Task: estimate the LDA result for Co3GeO4 in I-42m.
Answer: net magnetization 0.9 μ_B/atom

Q: What does HSE06 give for MnFe2PdNi2 in P4mm, No. 99 (remark: doubtful: it relaxed to a cell whose proportions differ from the given one's by over 8%)?
A: The net magnetization is 2.2 μ_B/atom.

Task: estimate the HSE06 result for MnNi5Al in P4/mmm, No. 123 (remark: not the ground state; doubtful: it relaxed to a cell whose proportions differ from the given one's by over 8%).
Answer: net magnetization 0.2 μ_B/atom

Task: estimate the PBEsol result for CoPtNi2Ag4 in I4mm.
Answer: net magnetization 0.3 μ_B/atom

Q: What does HSE03 give for CsCl-type TiCo (remark: doubtful)?
A: The net magnetization is 0.5 μ_B/atom.

Q: What does HSE06 give for HfVO4 in C2/m, No. 12 (+0.8% biaxial strain in the (001) plane)?
A: The net magnetization is 0.2 μ_B/atom.

Q: What does HSE06 give for ordered MnSe0.5Te0.5 in Cm, No. 8?
A: The net magnetization is 0.0 μ_B/atom.

Q: What does PBEsol give for RuFe2ZnC in P4/mmm, No. 123 (+3.6% uniaxial strain along [001], other dimensions held)?
A: The net magnetization is 0.8 μ_B/atom.

Q: What does r²SCAN+SOC give for B2 CoSi (-4.5% biaxial strain in the (001) plane)?
A: The net magnetization is 0.3 μ_B/atom.

Task: estimate the r2SCAN result for YCr2Si2 in I4/mmm, No. 139 (+1% biaxial strain in the (001) plane).
Answer: net magnetization 0.0 μ_B/atom

Task: estimate the PBEsol result for Fe5Ru4Si3 in Imm2, No. 44.
Answer: net magnetization 1.0 μ_B/atom

Q: What does PBEsol+SOC give for Fe3Ge in Pm-3m?
A: The net magnetization is 1.6 μ_B/atom.
In experiments on it, the saturation moment per atom is 1.65 μB (cubic).

Task: estimate the HISS result for Co5CuAl6 in Cmmm, No. 65.
Answer: net magnetization 0.4 μ_B/atom

Q: What does HSE03 give for Ag3CoCu6Al2 in Cm, No. 8 (on the lattice of Ru3CoCu6Al2)?
A: The net magnetization is 0.2 μ_B/atom.

Task: estimate the v2-sregTM result for FeCo3Pd3 in Imm2, No. 44 (at 8 GPa).
Answer: net magnetization 1.3 μ_B/atom

Q: What does r2SCAN give for TaVO4 in Pmc21, No. 26?
A: The net magnetization is 0.3 μ_B/atom.